Task: estimate the PBE+D3(BJ) result for Sb3B5N8 in #156 (cell parameters taken from Al3B5N8).
Answer: average distance from each atom to its closest neighbor 1.727 angstrom and avg. 1NN shell distance (Sb site) 2.123 angstrom

Task: estimate the RPBE result for ordered Mg0.25Zn0.75S0.5Se0.5 in #6 (+2.4% [001]/[100] shear strain).
Answer: ΔE vs. the undeformed cell 0.823 meV atom⁻¹ and shear component of the stress tensor 0.466 GPa

Task: estimate the r²SCAN result for Y4As2Se3 in #187.
Answer: theoretical density 4.925 g/cm3, average distance from each atom to its closest neighbor 2.834 angstrom, lattice parameter a 8.555 angstrom, c-axis length 3.949 angstrom and average nearest-neighbor distance at the 4-coordinate Se site 2.760 angstrom

Task: estimate the MACE-MPA-0 (machine-learned potential) result for SrCaS2 in R-3m.
Answer: mean atomic volume 25.6 Å³/atom